## AgTa2F12 in P-1, #2
r2SCAN+rVV10 results
computed Eg (direct): 1.27 eV
computed energy gap including spin-orbit interaction: 1.26 eV

## P2Se2O9 in Cc, #9
r²SCAN results
computed Eg (direct): 3.42 eV

## Sr6Cu3N5 in P4_2mc, #105
r²SCAN results
computed Eg (direct): 0.85 eV

## RbBi5Te8 in C2/m, #12
r2SCAN+rVV10 results
computed Eg (direct): 1.21 eV
computed energy gap including spin-orbit interaction: 0.44 eV

## LaY15O24 in C2, #5
r²SCAN results
computed Eg (direct): 4.57 eV

## RuSi0.625Ge0.375 in P2_13, #198, random alloy
HSE results
computed Eg (direct): 0.78 eV
computed band-gap bowing: 0.17 eV

## TiSn2Se6 in C2/m, #12
r2SCAN+rVV10 results
computed Eg (direct): 0.61 eV
computed energy gap including spin-orbit interaction: 0.14 eV

## CaMnCl6 in C2, #5
r2SCAN+U+rVV10 results
computed Eg (direct): 1.26 eV

## Cr2O5 in Cmcm, #63
r2SCAN+U+rVV10 results
computed Eg (direct): 1.63 eV

## MoNBr3 in P-1
r2SCAN+rVV10 results
computed Eg (direct): 1.30 eV

## Cd(H2PO3)2·H2O in P-1, #2
r2SCAN+rVV10 results
computed Eg (direct): 5.81 eV

## Mn2Sc2O7 in Fd-3m, #227
r2SCAN+U results
computed Eg (direct): 1.99 eV